Computed values

Crystal  Space group  Case  Method  Remark  Result
amorphous ternary oxide containing indium and zinc in a mole ratio of 2 to 1  -  O atom (bonded to 3 In and 2 Zn; 3.88 Å from the defect) at interstitial H (charge -1; as a hydroxyl; nearest metals In at 2.5 Å, In at 2.8 Å, In at 2.8 Å, In at 3.1 Å and In at 3.4 Å)  LAK on r2SCAN geometries  such values missed their lab check; a learned potential made the glass; metals trap two of the electrons, and in HSE06 such forms are almost never as stable as charge +1; includes a lasting rearrangement of the glass  quadrupole coupling C_Q of ¹⁷O -0.68 MHz
AlMe3 adsorbed on bare rutile TiO2(110)  -  intact molecule, surface coverage 0.87 nm^-2  rev-vdW-DF2//r2SCAN+rVV10  not checked against measurements; partly dissociated, with a bond stretched by over 18%; depends on the slab's thickness; counts from the monomer, though the vapour can be largely dimers; at best metastable, as a reacted form is lower in r2SCAN+rVV10  adsorption energy (negative if bound) -1.26 eV
IrAl  Pm-3m  slip by 1/2[1-11] on (110), under 3% compressive strain along the plane's normal, counting the work against that constant stress  RPBE on r2SCAN geometries  not checked against measurements  fault energy after the whole slip (relaxed only along the normal) 1696 mJ/m²
amorphous Al2O3 with 7.2 OH per nm²  -  reaction [C6H6N]* + WF6 → F* + [C6H6N]WF5 at a full inhibitor layer of aniline (bound by aniline + OH* → C6H6N* + H2O; 4.5 per nm²), less one molecule per cell,, 1.11 nm² cell, gas at 10 Pa  transition-state theory on r2SCAN+rVV10  not checked against measurements; from a constrained structure, not a true saddle; one patch of a glass that a learned potential made; the slab has a lower form; with estimated vibrations  log10 of the net rate per site in s⁻¹, ignoring competing reactions (250 °C) -7.4; log10 of the net rate per site in s⁻¹, ignoring competing reactions (400 °C) -5.9; log10 of the net rate per site in s⁻¹, ignoring competing reactions (550 °C) -4.9
gas-phase ion-pair formation e⁻ + Fe(CO)4(CNMe) → Fe(CO)3(CNMe)⁻ + CO⁺ + e⁻  -  CNMe: methyl isocyanide  PBE0-D3(BJ)//ωB97X-D3(BJ)  not checked against measurements; the double hybrid and the other functionals disagree  thermochemical threshold energy at 0 K 13.95 eV
gas-phase ion-pair formation e⁻ + Zn(OiPr)2 → Zn(OiPr)⁻ + OiPr⁺ (rearranged) + e⁻  -  -  B2GP-PLYP-D3(BJ)//ωB97X-D3(BJ)  not checked against measurements  thermochemical threshold energy at 0 K 7.63 eV
BPSG with an atomic ratio B:P:Si = 3:2:14 (modeled as Si<sub>28</sub>B<sub>6</sub>P<sub>4</sub>O<sub>75</sub>)  -  reaction P-O + HF → P-F + H-O of one molecule with one P-O bond, site-averaged over 3 representative bonds  r2SCAN on r2SCAN+rVV10 geometries  barely checked against measurements; the glass is a bond-switching model; probably about 0.2 eV too low, to judge by coupled cluster on molecules; the H passes by way of another atom; at some sites a higher saddle may lie on the way  transition-state energy (relative to the free gas and the empty glass) 0.99 eV; activation barrier (from the molecule's lowest state beside the bond) 1.45 eV
CsCl-type GaRu  -  orientation-averaged, single crystal, diffuse surface scattering (p = 0)  RPBE + a Boltzmann size-effect model  not checked against measurements; its bulk resistivity comes from a calculation that missed its lab check  square-wire resistivity at 295 K (5 nm wide) 25.2 μΩ cm; square-wire resistivity at 295 K (10 nm wide) 18.9 μΩ cm; square-wire resistivity at 295 K (20 nm wide) 15.9 μΩ cm; square-wire resistivity at 295 K (50 nm wide) 14.2 μΩ cm
polar orthorhombic (Pca2_1) HfO<sub>2</sub>, Y on 3.12% of cation sites, Gd on 3.12% of cation sites, compensating O vacancies on 1.56% of O sites  -  0 GPa, one Hf<sub>30</sub>YGdO<sub>63</sub> quasirandom supercell, lowest of the unconstrained ferroelectric switching paths found, 32 formula units  r²SCAN  not checked against measurements  switching barrier 56.2 meV per formula unit
clean (111) surface of bixbyite In<sub>2</sub>O<sub>3</sub>  -  reaction In* + 3 HCl(g) + PEt3(g) → In vacancy holding 3 H + InCl3(PEt3)(g) at a top In atom (originally bonded to 5 O), in-plane supercell area: 1.78 nm2  r2SCAN+rVV10  not checked against measurements; the last uptake includes an O atom's return to its site  overall reaction energy per atom removed -3.06 eV
single Sn-for-Si substitution 2.5 Å under the mixed Ni–Si termination of NiSi(111)  -  cell edges b₀ < a₀ < c₀  rev-vdW-DF2  this method missed its lab check on pure metals  substitution energy (Sn taken from solid α-Sn, Si returned to solid Si) 1.16 eV; segregation energy (from the like site 4.9 Å deep, negative if this site is favored) -0.05 eV
non-crystalline InGaZnO<sub>4</sub>  -  O atom (bonded to 2 In and 2 Ga at 1.87 to 2.38 Å), defect-free quenched configuration #8  r²SCAN  such values missed their lab check; a learned potential made the glass; the sign means little, as η is near 1  quadrupole coupling C_Q of ¹⁷O 1.76 MHz; field-gradient asymmetry η 0.93
gaseous SnH3(NHtBu)  -  name: (tert-butylamido)trihydridotin  ωB97X-D3(BJ)  -  zero-point energy 4.341 eV
gaseous Pd(OAc)  -  name: (acetato)palladium  ωB97M-V//ωB97X-D3(BJ)  spin-contaminated; lacks the spin-orbit correction  Pd 4d share of the orbital emptied by vertical ionization 59 %; O 2p share of the orbital emptied by vertical ionization 37 %; root-mean-square radius of the orbital emptied by vertical ionization 1.5 Å
amorphous Ga-Zn oxide (Ga:Zn = 1:1)  -  O atom (neighbours Zn at 1.91 Å (which has 2 O), Zn at 2.00 Å (4 O), Zn at 2.03 Å (5 O), Zn at 2.05 Å (4 O); 3.24 Å from the defect) at an O vacancy holding one H (charge 0; as H on metal; the missing O was bonded to 2 Ga and 2 Zn; nearest metals Zn at 1.9 Å, Ga at 2.1 Å, Ga at 2.1 Å, Zn at 2.3 Å and Zn at 3.2 Å)  HSE06 on r2SCAN geometries  not checked against measurements; a learned potential made the glass; this form is never the stable one in HSE06  isotropic ¹⁷O hyperfine coupling -35.6 MHz; principal ¹⁷O hyperfine value (smallest in size) -24.1 MHz; principal ¹⁷O hyperfine value (middle in size) -24.5 MHz; principal ¹⁷O hyperfine value (largest in size) -58.0 MHz
ZrO<sub>2</sub>, tetragonal, S.G. P42/nmc, 6.25% of cation sites occupied by Ce  -  lattice-matched to the polar phase's (001) plane under -1% biaxial strain, own minimum-energy orientation, cation disorder from a single Zr<sub>30</sub>Ce<sub>2</sub>O<sub>64</sub> SQS  r²SCAN  not checked against measurements  mean optical permittivity 5.20
amorphous oxide with a metal composition of In:Ga:Zn = 1:2:1  -  O atom (neighbours Ga at 1.89 Å (which has 4 O), Zn at 2.06 Å (4 O), In at 2.11 Å (5 O), In at 2.54 Å (6 O); 3.25 Å from the defect) at interstitial H (charge -1; as H on metal; nearest metals Zn at 1.5 Å, Ga at 2.1 Å, In at 3.3 Å, Zn at 3.4 Å and Ga at 3.5 Å)  LAK on r2SCAN geometries  such values missed their lab check; a learned potential made the glass; usually not the lowest form at this charge; includes a lasting rearrangement of the glass  quadrupole coupling C_Q of ¹⁷O 3.05 MHz; field-gradient asymmetry η 0.56
Sm:ZrO<sub>2</sub> in the antipolar Pbca phase, 6.25 cation% Sm, with compensating V_O on 1.56% of O sites  -  fully relaxed, single Zr<sub>30</sub>Sm<sub>2</sub>O<sub>63</sub> SQS  LDA  not checked against measurements  energy relative to the polar Pca21 phase -7.6 meV per formula unit
amorphous ternary oxide containing gallium and zinc in a mole ratio of 5 to 1  -  O atom (bonded to 3 Ga at 1.82 to 2.04 Å), defect-free quenched configuration #2  LAK on r2SCAN geometries  such values missed their lab check; a learned potential made the glass  quadrupole coupling C_Q of ¹⁷O 3.44 MHz
the reaction AlI* + H* → Al* + HI* on Cu(111)  -  -  optB88-vdW//rev-vdW-DF2  the same calculation in rev-vdW-DF2 missed its lab check; no saddle, and the path may rise further; the top lies below the separated reactants or products  energy of the proposed path's top above the separately adsorbed reactants 1.76 eV
O interstitial near the amorphous Al<sub>2</sub>O<sub>3</sub>/amorphous InGaZn<sub>4</sub>O<sub>7</sub> interface  -  2.5 Å from interface 2 in a-InGaZn<sub>4</sub>O<sub>7</sub>, bonded to 3 In for q = 0 and to 3 In for q = -2  HSE06  one site in one model  net spin moment (charge state -1) 1 μB; length of the O atom's shortest bond, to In (charge state -1) 2.07 Å; intrinsic atomic orbital (IAO) charge of the O atom (charge state -1) -0.84 e; largest Hirshfeld spin of one atom, on O (charge state -1) 0.48 μB
monoclinic As2Se3  P21/c  Sn on Se's site, on the 4e site with 2 As neighbours at a mean 2.41 Å  r2SCAN+rVV10  -  distance from the Sn atom to its nearest neighbour, As (charge -1) 2.72 Å; displacement of the Sn atom from the lattice site (charge -1) 0.23 Å; distance from the Sn atom to its nearest neighbour, As (charge -2) 2.75 Å; displacement of the Sn atom from the lattice site (charge -2) 0.57 Å
Al(111) with subsurface interstitial H  -  areal hydrogen concentration 2.0 nm⁻², lowest-energy configuration with the atom in the first 2.15 Å below the surface  rev-vdW-DF2  this method missed its lab check on pure metals  absorption energy (H taken from gaseous ½ H2, negative if exothermic) 0.63 eV; energy relative to H on the surface 0.40 eV
wurtzite AlN co-doped with Sr (8.33% of cation sites) and Si (8.33% of cation sites)  -  fully relaxed, single Al<sub>40</sub>Sr<sub>4</sub>Si<sub>4</sub>N<sub>48</sub> SQS  PBEsol  -  longitudinal sound speed along c at open circuit 9.75 km/s